crystal; space group; functional; remark; E_mix (ref. SrZnIn3 and SrZnGa3, both I4mm) [meV atom⁻¹]
Sr2Zn2In5Ga; Amm2; LDA; doubtful: it includes the strain energy of another functional's geometry; 0.239